Simulation summary

aniline adsorbed on bare IrO2(110), coverage 0.83 per nm², intact by r2SCAN+rVV10 (remark: the thin slab distorts) => closest bonding distance of adsorbate C to surface Ir 2.36 Å, closest bonding distance of adsorbate N to surface Ir 2.12 Å, shortest N-H···O hydrogen bond length, from adsorbate H to acceptor O 1.97 Å, largest-magnitude change in C-N bond length on adsorption (signed) 0.047 Å, largest-magnitude change in N-H bond length on adsorption (signed) 0.030 Å, largest change in d(C–C) from the free to the adsorbed molecule 0.024 Å
Ir(CH2CHCHCH2)Cp adsorbed on Ir(100) by rev-vdW-DF2 => shortest interfacial C–Ir bond, adsorbate C to surface Ir 2.16 Å, maximum Ir–C bond distance in the adsorbate 2.47 Å, longest C-C bond length in the adsorbate 1.51 Å